Simulation summary

Compound	Space group	Method	Optical absorption edge at 10 μm⁻¹ (direct transitions only) [eV]	Direct absorption coefficient at 589 nm [per μm]	Limiting efficiency of a 0.5-micrometre-thick solar cell based on the direct absorption spectrum [%]
Fr2RbAmCl6	Fm-3m	r2SCAN+rVV10 shifted to the HSE06 gap	6.82	0.00	0.6
vacancy-ordered double perovskite cesium tellurium chloride	-	r2SCAN+rVV10 shifted to the HSE06 gap	3.59	0.00	1.1